Calculated properties

* SC16 GaAs in No. 205: WC (remark: doubtful: it includes the strain energy of another functional's geometry) energy relative to zinc blende 116.8 meV atom⁻¹
* NaCl-type BAs: DFT-HSE06 (remark: doubtful: it includes the strain energy of another functional's geometry) energy relative to zinc blende 1073 meV atom⁻¹
* GaSb in No. 166: WC (remark: doubtful: it includes the strain energy of another functional's geometry) energy relative to zinc blende 73.65 meV atom⁻¹
* AlAs in P42/mnm: DFT (LDA) energy relative to zinc blende 74.88 meV atom⁻¹